DFT (PBEsol) run on MoCuZn₂ (P4/mmm) finished: elastic constant C13 = 140.2 GPa, elastic constant C33 = 189.9 GPa, elastic constant C44 = 103.1 GPa, Drude plasma energy (mean over directions) = 6.314 eV, Drude plasma energy (in the basal plane) = 6.681 eV, Drude plasma energy (along c) = 5.509 eV
MACE-MPA-0 (machine-learned potential) run on ScRu2Si2 (I4/mmm) finished: highest zone-centre vibration of the computed cell = 431.0 cm⁻¹
hybrid DFT (HSE06) run on GeSbSe₃ (R3m), constrained to the GeSbTe₃ lattice finished: density of states within about 0.2 eV of the Fermi level = 0.861 states/eV per atom
DFT (PBEsol) run on MgYRhCu (F-43m) finished: lowest optical phonon at the zone centre (negative if imaginary) = 93.56 cm⁻¹, electron-phonon coupling constant λ = 0.751, electrons' mean free path at 300 K = 3.542 nm
hybrid DFT (HSE06) run on MgRhCuIn (Pmmm) finished: density of states within about 0.2 eV of the Fermi level = 0.341 states/eV per atom, mean Fermi velocity = 8.258 10⁵ m/s
DFT (PBEsol) run on Pb₂Ge₂PAs₃ (C2), constrained to the Cd₂Ge₂PAs₃ lattice finished: calculated band gap = 0.00 eV
DFT (PBEsol) run on Cs₂CdCl₂Br₂ (I4/mmm) finished: static permittivity = 8.0
WC run on VRu₂Si (Fm-3m), at a pressure of 5 GPa (remark: not the ground state) finished: density of states within about 0.2 eV of the Fermi level = 0.791 states/eV per atom, mean Fermi velocity = 2.083 10⁵ m/s, spin polarisation near the Fermi level = 72.64 %, largest spin moment on one atom = 0.768 μB
DFT (r2SCAN) run on CsMgZn₃Sb₃ (Pmm2) finished: volume = 28.9 Å³/atom
DD-r²SCANH run on chalcopyrite AgGaS2 (I-42d) finished: calculated smallest direct gap = 2.587 eV; vs expt.: band gap = 2.69 eV (chalcopyrite, 300 K, direct)
hybrid DFT (HSE06) run on Ca₂SnO₄ (calcium orthostannate) (Pbam), at a pressure of 12 GPa finished: calculated smallest direct gap = 5.039 eV; vs expt.: Ca2SnO4 (Pbam) at ambient pressure: band gap = 5.05 eV
r²SCAN+rVV10 run on CdB2GeO6 (R-3) finished: volume = 9.6 Å³/atom